Computed values

thermal ALD of Ir on Ir(211) from Ir(C2H4)2(acac), then N2H4 (doses: 10 Pa for 2 s then 100 Pa for 10 s, with 5 s purges, acac: acetylacetonate) was studied in a mean-field microkinetic model on optB88-vdW//rev-vdW-DF2 (worse than guessing on published processes) (remark: this model missed its lab check; every site acts as a step edge in the model; the model has no sink for the precursor's carbon, so any that stays limits growth; no growth of Ir, with solid C favoured; that may be false, as this functional puts deposition too far uphill), where its net Ir growth per cycle at 100 °C equals 0.00 atoms/nm².